First-principles data

When Cs2LiLuI6 in Fm-3m is calculated with DFT (PBEsol) (remark: doubtful), the m_h* (harmonic average over directions) is 0.805 m0.

We ran hybrid DFT (HSE06) on NaSr2Fe2N3 in Cc (on the lattice of NaBa2Fe2N3) and found that its calculated lowest direct bandgap is 1.618 eV and its largest local spin magnetic moment μ_spin is 3.198 μB.

When rhombohedral CoCu3Ir4Sr8 in R3m is calculated with DFT-LDA, the net spin moment is 0.08 μB per atom.

We ran DFT (PBEsol) on In4Ga2AlP7 in R3m and found that its calculated E_g is 0.72 eV.